DFT results

## tetragonal PbZr₀.₅Ti₀.₅O₃(001) thin film (space group P4mm) with silver (001) top and bottom electrodes shorted together, 17 cation planes thick, ending in PbO, ordered alloy, fcc Ag strained to fit the film, single domain, planes counted from the interface that the polarization points away from
r²SCAN+rVV10 results
remark: not checked against measurements; an interface reacted
LDOS at EF (cation plane 13): 0.00010 per eV per cation
LDOS at EF (cation plane 14): 0.00087 per eV per cation
LDOS at EF (cation plane 15): 0.0036 per eV per cation
LDOS at EF (cation plane 16): 0.021 per eV per cation
LDOS at EF (cation plane 17): 0.16 per eV per cation

## tetragonal KNbO₃(001) thin film (space group P4mm) with palladium (001) top and bottom electrodes shorted together, 16 cation planes thick, ending in NbO2 below and KO above, fcc Pd strained to fit the film, abrupt single-domain model, polarized toward the top interface, planes counted from the interface that the polarization points away from
r²SCAN+rVV10 results
remark: not checked against measurements
LDOS at EF (cation plane 13): 0.0018 per eV per cation
LDOS at EF (cation plane 14): 0.00012 per eV per cation
LDOS at EF (cation plane 15): 0.028 per eV per cation
LDOS at EF (cation plane 16): 0.019 per eV per cation

## P4mm BaTiO₃(001) slab between two RuO₂-terminated SrRuO₃(001) electrodes held at the same potential, 17 cation planes thick, ending in BaO, cubic perovskite SrRuO3 strained to fit the film, abrupt single-domain model, with La in place of all the outermost cations at its top interface, polarized away from the top interface, reached by spontaneous reversal from the opposite polarity, planes counted from the interface that the polarization points away from
r²SCAN+rVV10 results
remark: not checked against measurements
LDOS at EF (cation plane 13): 2.3e-05 per eV per cation
LDOS at EF (cation plane 14): 0.0039 per eV per cation
LDOS at EF (cation plane 15): 0.00083 per eV per cation
LDOS at EF (cation plane 16): 0.058 per eV per cation
LDOS at EF (cation plane 17): 0.026 per eV per cation

## a shorted capacitor of tetragonal (P4mm) PbTiO3 (001) between Pt(001) electrodes, 21 cation planes thick, ending in PbO, fcc Pt strained to fit the film, abrupt single-domain model, planes counted from the interface that the polarization points away from
r²SCAN+rVV10 results
remark: not checked against measurements
LDOS at EF (cation plane 13): 2e-07 per eV per cation
LDOS at EF (cation plane 14): 1.3e-06 per eV per cation
LDOS at EF (cation plane 15): 2.6e-06 per eV per cation
LDOS at EF (cation plane 16): 2.3e-05 per eV per cation
LDOS at EF (cation plane 17): 4.3e-05 per eV per cation
LDOS at EF (cation plane 18): 0.00050 per eV per cation